crystal & method & remark & thermochemical threshold energy at 0 K [eV] \\
\hline
the gas-phase dissociative electron attachment e⁻ + Ti(tBu)Cl3 → Ti(tBu)Cl2 + Cl⁻ & ωB97M-V//ωB97X-D3(BJ) & not checked against measurements & 0.56 \\
the gas-phase dissociative ionization e⁻ + GaFCl2 → GaFCl⁺ + Cl + 2 e⁻ & CCSD(T)//ωB97X-D3(BJ) & not checked against measurements & 12.78 \\